DFT results

With PBEsol, we obtain for the neutral hydrogen interstitial in copper mercury iodide (#111) (28-site supercell) a net magnetic moment of the simulation cell (spin only) of 1 Bohr magnetons and a maximum site-projected spin moment of 0.167 Bohr magnetons.
With LDA, we obtain for the (100) surface of Zr3TiN4 (I4/mmm) (9.0 Å film) an average DOS within approximately ±0.2 eV of the Fermi level of 0.439 states/eV per atom.
Calculations on a Nb5 S2(110) slab (#139) (thickness t = 9.5 Å) with r²SCAN+rVV10 yield a workfunction of 4.14 eV.
With r²SCAN+SOC, we obtain for Pd5 Ti3 (#123) an average DOS within approximately ±0.4 eV of the Fermi level of 0.700 states/eV per atom.
With PET-OMat-S (machine-learned potential), we obtain for the (100) surface of TiPdAu2 (Pmmn) (9.4 Å film) an E<sub>surf</sub> of 1.24 J/m2.
Calculations on a L12 NbRh<sub>3</sub>(111) slab (thickness t = 6.7 Å) with HSE06 yield a workfunction of 5.06 eV.
Calculations on neutral scandium on the lanthanum site in lanthanum scandate (#187) (45-atom cell, μ<sub>i</sub> = μ<sub>i</sub>(pure element)) with LDA (remark: doubtful: it includes the strain energy of another functional's geometry) yield a formation energy E<sub>f</sub> of -0.23 eV.
Calculations on a C4 Ta1 Zr4(100) slab (#87) (thickness t = 10.9 Å) with HISS yield a calculated band gap of 0.00 eV.
With HSE06+D3, we obtain for a sheet of magnesium iodide (#166) (1-layer) an ionization energy of 7.08 eV.
Calculations on TiCoAgAl (P4mm) with EAM (force field) (remark: doubtful: it relaxed to a cell whose proportions differ from the given one's by over 8%; without LO-TO splitting) yield a maximum zone-center phonon frequency (no LO-TO splitting) of 277 1/cm.
With vdW-DF-cx, we obtain for the neutral zinc self-interstitial in S1 Se6 Zn7 (#44) (28-atom cell, μ<sub>i</sub> = μ<sub>i</sub>(pure element)) (remark: doubtful: it includes the strain energy of another functional's geometry) a formation energy E<sub>f</sub> of 2.71 eV.
Calculations on ordered Mg<sub>0.25</sub>Hg<sub>0.25</sub>Zn<sub>0.5</sub>Te<sub>0.75</sub>Se<sub>0.25</sub> (#1) with HSE06 yield an average bond length from Se to its 4 closest atoms of 2.578 angstrom.